First-principles data

crystal & symmetry & system & functional & surface energy σ [J/m²] \\
\hline
Ba2SrMg & P4mm & (110) surface, 9.0 Å film & MACE-MPA-0 (machine-learned potential) & 0.31 \\